{"formula": "C6H8N2O2Se", "sg": "P21/c", "xc": "vdW-DF-C09", "electron effective mass [m_0]": 1.48}
{"formula": "NaAgO2", "sg": "Cmcm", "xc": "TPSS", "electron effective mass [m_0]": 0.75}
{"formula": "Pb2YSbO6", "sg": "Fm-3m", "xc": "DFT-r2SCAN", "electron effective mass [m_0]": 0.32}
{"formula": "BeGeN2", "sg": "I-42d", "xc": "MS0", "electron effective mass [m_0]": 0.38}
{"formula": "C7H6N2", "sg": "P21", "case": "at 1.5 GPa", "xc": "r2SCAN+D3(BJ)", "electron effective mass [m_0]": 2.57}
{"formula": "Ca2AgCuS2F2", "sg": "P-4m2", "xc": "AM05", "electron effective mass [m_0]": 0.34}
{"formula": "AlPTe2Se2", "sg": "P1", "xc": "DFT-PBEsol", "electron effective mass [m_0]": 0.56}
{"formula": "TlSr2BiO5", "sg": "Immm", "xc": "DFT-HSE06", "electron effective mass [m_0]": 1.37}
{"formula": "HfSiO4", "sg": "I41/amd", "case": "+1% uniaxial strain along [001]", "xc": "AM05", "remark": "doubtful", "electron effective mass [m_0]": 2.83}
{"formula": "Zn4HgSeTe4", "sg": "P1", "case": "+2.4% biaxial strain in the (001) plane, other dimensions held", "xc": "DFT-r2SCAN", "electron effective mass [m_0]": 0.08}
{"formula": "zinc aluminate spinel", "sg": "Fd-3m", "xc": "MGGAC", "electron effective mass [m_0]": 0.38}
{"formula": "LaSrO2Br", "sg": "I4mm", "xc": "DFT-PBEsol", "electron effective mass [m_0]": 0.44}